Formula, Functional, Remark, Electronic reaction energy [eV], Reaction free energy with each gas at 1 bar (200 °C) [eV], Reaction free energy with each gas at 1 bar (300 °C) [eV], Reaction free energy with each gas at 1 bar (400 °C) [eV]
the reaction MoCl5(g) + 5/2 SiH4(g) → Mo(s) + 5/2 SiCl2(g) + 5 H2(g), optB88-vdW//rev-vdW-DF2, "this method missed its lab check, putting depositions too far uphill", 0.40, -2.31, -2.81, -3.33